According to rev-vdW-DF2, MoH2Cp2 adsorbed on Mo(110) precovered with 6.8 O per nm² (periodic surface cell of 1.75 square nanometres) has a sum of net atomic Bader charges over the adsorbate of -1.18 e, an adsorbate-induced work function change of -0.89 eV and a maximum harmonic vibrational wavenumber of the adsorbate of 3174 1/cm.
At the rev-vdW-DF2 level, Rh(cyclo[CCHCHCHCH])(CO)2 adsorbed on Rh(211) shows a sum of net atomic Bader charges over the adsorbate of -0.54 e, a change in work function due to adsorption of one adsorbate per 1.78 nm² of 0.03 eV and a maximum harmonic vibrational wavenumber of the adsorbate of 3107 1/cm.
According to rev-vdW-DF2, SiBr2N(CH3)2 adsorbed on the Si-terminated HfSi(210) surface (b < c < a) (remark: a bond is so stretched that an adsorbate may be little more than its pieces; some starts fell apart, so it may be short-lived) has a sum of net atomic Bader charges over the adsorbate of -0.97 e, a change in work function due to adsorption of one adsorbate per 1.07 nm² of 0.02 eV and a maximum harmonic vibrational wavenumber of the adsorbate of 3069 1/cm.
According to r2SCAN+rVV10, H2S adsorbate on Si(111) with a complete Si–H termination layer (intact molecule, surface coverage 0.87 nm^-2) has an adsorbate charge state from Bader charge analysis (net charge, electron gain negative) of -0.01 e and an E_vac(after adsorption) − E_vac(before adsorption) of 0.03 eV.
At the r2SCAN+rVV10 level, SiH2 on Ru(0001)-(1×1)-H with H in fcc hollow sites (intact molecule, surface coverage 0.99 nm^-2) (remark: a bond of the surface opens) shows an adsorbate charge state from Bader charge analysis (net charge, electron gain negative) of 0.75 e and a work function shift upon adsorption of -0.20 eV.
According to rev-vdW-DF2, Ta(cyclo[CCHCHCHCH]) adsorbed on N-terminated ε-TaN(10-11) has a sum of net atomic Bader charges over the adsorbate of 0.29 e, a change in work function due to adsorption of one adsorbate per 1.12 nm² of -0.49 eV and a maximum harmonic vibrational wavenumber of the adsorbate of 3139 1/cm.
According to rev-vdW-DF2, Cl-precovered (10.3 atoms/nm²), Si-terminated C54-TiSi2(111) with adsorbed TiBr4 (periodic surface cell of 1.36 square nanometres) (remark: the surface itself rearranges; the layer rearranges into a lower form than its reference; it may split as it lands; the layer has a lower arrangement that the search missed; may include a further rebuilding of the surface) has a sum of net atomic Bader charges over the adsorbate of 0.02 e, an adsorbate-induced work function change of -0.01 eV and a maximum harmonic vibrational wavenumber of the adsorbate of 383 1/cm.
According to r2SCAN+rVV10, the W(CO)6 + bare TiN(111) (Ti-terminated) system (intact molecule, surface coverage 1.08 nm^-2) (remark: the slab's magnetism is unchecked; the slab's magnetism is probably much exaggerated) has an adsorbate charge state from Bader charge analysis (net charge, electron gain negative) of -6.18 e and a work function shift upon adsorption of 0.51 eV.
According to rev-vdW-DF2, Ir(CH2CHCH2)(CH2CHCH) on the (111) surface of iridium has a sum of net atomic Bader charges over the adsorbate of -0.08 e, a change in work function due to adsorption of one adsorbate per 1.03 nm² of -1.27 eV and a maximum harmonic vibrational wavenumber of the adsorbate of 3097 1/cm.
At the r2SCAN+rVV10 level, AlMe2Cl adsorbed on the bare In0.5Ga0.5As(110) surface (intact molecule, surface coverage 0.69 nm^-2) (remark: the alloy is an ordered stand-in) shows an adsorbate charge state from Bader charge analysis (net charge, electron gain negative) of 0.02 e and an E_vac(after adsorption) − E_vac(before adsorption) of 0.08 eV.
According to rev-vdW-DF2, CO adsorbed on Al/Ni-terminated NiAl(110) precovered with 8.5 CO per nm² (0.94 nm² cell) has a sum of net atomic Bader charges over the adsorbate of -0.35 e, an adsorbate-induced work function change of 0.01 eV and a maximum harmonic vibrational wavenumber of the adsorbate of 2010 1/cm.
At the r2SCAN+rVV10 level, CO adsorption on Ge(100)-2×1 with a single H on each atom of every dimer (intact molecule, surface coverage 0.78 nm^-2) shows an adsorbate charge state from Bader charge analysis (net charge, electron gain negative) of -0.03 e and an E_vac(after adsorption) − E_vac(before adsorption) of 0.02 eV.
According to rev-vdW-DF2, CHCHC on Ru/Si-terminated RuSi(110) (CsCl prototype) has a sum of net atomic Bader charges over the adsorbate of -1.74 e, a change in work function due to adsorption of one adsorbate per 0.97 nm² of -0.36 eV and a maximum harmonic vibrational wavenumber of the adsorbate of 3037 1/cm.
According to rev-vdW-DF2, atomic Si adsorbed on Co/Si-terminated CoSi(100) precovered with 16.2 Si per nm² (periodic surface cell of 1.17 square nanometres) (remark: the surface itself rearranges; the layer rearranges into a lower form than its reference; the layer is metastable) has a sum of net atomic Bader charges over the adsorbate of 0.20 e, an adsorbate-induced work function change of 0.15 eV and a maximum harmonic vibrational wavenumber of the adsorbate of 257 1/cm.
At the rev-vdW-DF2 level, cyclo[CH(O)CHCHCHCHCHCHCH]* on Cu(111) shows a sum of net atomic Bader charges over the adsorbate of -0.97 e, a change in work function due to adsorption of one adsorbate per 0.9 nm² of -0.91 eV and a maximum harmonic vibrational wavenumber of the adsorbate of 3054 1/cm.
At the rev-vdW-DF2 level, cyclo[CH2CHCHCHCHCH]* on W(110) shows a sum of net atomic Bader charges over the adsorbate of -1.09 e, a change in work function due to adsorption of one adsorbate per 1.14 nm² of -0.92 eV and a maximum harmonic vibrational wavenumber of the adsorbate of 3077 1/cm.
According to rev-vdW-DF2, CCHC adsorbed on the Si-terminated TiSi(210) surface (b < c < a) has a sum of net atomic Bader charges over the adsorbate of -2.22 e, a change in work function due to adsorption of one adsorbate per 0.97 nm² of -0.04 eV and a maximum harmonic vibrational wavenumber of the adsorbate of 2996 1/cm.
At the r2SCAN+rVV10 level, CO adsorbed on amorphous SiO2 with 4.1 OH per nm² (coverage 0.69 per nm², intact) (remark: one small patch, and a learned potential made the glass; the surface is metastable, as it has a lower form) shows an adsorbate charge state from Bader charge analysis (net charge, electron gain negative) of 0.02 e and an E_vac(after adsorption) − E_vac(before adsorption) of 0.01 eV.
According to rev-vdW-DF2, Mo(N(CH3)2)3 adsorbed on Si-terminated tetragonal MoSi2(112) precovered with 14.5 Si per nm² (periodic surface cell of 1.65 square nanometres) (remark: the surface itself rearranges; an adsorbed state may be short-lived; the search may have missed a lower arrangement of the layer) has a sum of net atomic Bader charges over the adsorbate of -0.76 e, an adsorbate-induced work function change of -1.18 eV and a maximum harmonic vibrational wavenumber of the adsorbate of 3092 1/cm.
According to r2SCAN+rVV10, SiH4 on non-hydrogen-terminated diamond(100)(2×1) with symmetric dimer rows (intact molecule, surface coverage 0.99 nm^-2) (remark: a lower magnetic state wasn't used; at best metastable, as a reacted form is lower in r2SCAN+rVV10) has an adsorbate charge state from Bader charge analysis (net charge, electron gain negative) of 0.00 e and an E_vac(after adsorption) − E_vac(before adsorption) of -0.08 eV.
According to r2SCAN+rVV10, GaMe3 adsorbed on hydroxylated α-Al2O3(0001), with 15.3 bridging OH per nm² (intact molecule, surface coverage 0.73 nm^-2) has an adsorbate charge state from Bader charge analysis (net charge, electron gain negative) of -0.05 e and an E_vac(after adsorption) − E_vac(before adsorption) of 0.51 eV.
According to r2SCAN+rVV10, the O3/monoclinic HfO2(001) adsorption system, bare surface (intact molecule, surface coverage 0.95 nm^-2) (remark: the surface is metastable, as it has a lower form; at best metastable, as a reacted form is lower in r2SCAN+rVV10; a bond of the surface opens) has an adsorbate charge state from Bader charge analysis (net charge, electron gain negative) of -0.77 e and an E_vac(after adsorption) − E_vac(before adsorption) of 0.29 eV.
At the rev-vdW-DF2 level, AlH(CH3)* on RuAl(100) (Al-terminated) with 16.7 O per nm² pre-adsorbed (periodic surface cell of 1.07 square nanometres) (remark: the surface itself rearranges; the layer rearranges into a lower form than its reference; an adsorbed state may be short-lived) shows a sum of net atomic Bader charges over the adsorbate of 0.90 e, an adsorbate-induced work function change of -0.34 eV and a maximum harmonic vibrational wavenumber of the adsorbate of 2997 1/cm.
At the r2SCAN+rVV10 level, atomic F adsorbed on bare β-Ga2O3(010) (coverage 0.73 per nm²) (remark: the gap nearly closes, so it's sensitive to the cell and method; the surface is metastable, as it has a lower form) shows an adsorbate charge state from Bader charge analysis (net charge, electron gain negative) of -0.75 e, an E_vac(after adsorption) − E_vac(before adsorption) of 0.22 eV and an unsigned net spin moment of the adsorbate by Hirshfeld population analysis of 0.00 Bohr magnetons.
At the r2SCAN+rVV10 level, AlMe2Cl adsorbed on Si0.5Ge0.5(100)-(2×1), with one H on each dimer atom (intact molecule, surface coverage 0.82 nm^-2) (remark: one random arrangement of the alloy) shows an adsorbate charge state from Bader charge analysis (net charge, electron gain negative) of 0.00 e and an E_vac(after adsorption) − E_vac(before adsorption) of 0.16 eV.
At the r2SCAN+rVV10 level, TiCl4 on fluorinated cubic bixbyite In2O3(111) at 10.1 F nm⁻² (intact molecule, surface coverage 0.56 nm^-2) (remark: distant slab atoms move, so it may depend on the cell's size; one of several forms of this termination; at best metastable, as a reacted form is lower in r2SCAN+rVV10; a bond of the surface opens) shows an adsorbate charge state from Bader charge analysis (net charge, electron gain negative) of 0.09 e and an E_vac(after adsorption) − E_vac(before adsorption) of -0.17 eV.